Crystal & Space group & Case & Functional & Remark & Result \\
\hline
W2N & I41/amd & free-standing 0.93 nm diameter [100] nanowire, 24 atoms per repeat, as W16N8 & PBEsol on rescaled r²SCAN geometries & not checked against measurements & per-atom excess energy E_exc vs. bulk (0 K) 0.905 eV per atom; (E − E_bulk)/A at 0 K (A the nominal surface area) 2.81 J/m² \\
bare (110)-oriented copper surface & - & ordered monolayer of the phosphonic acid C8H19O3P (R-PO(OH)2 → RPO3H* + ½ H2, R = octyl) & optB88-vdW on rev-vdW-DF2 geometries & this kind of calculation missed its lab check & surface density that minimises the energy per adsorbed molecule (3.19, 3.72 and 4.46 compared) 4.46 molecules/nm² \\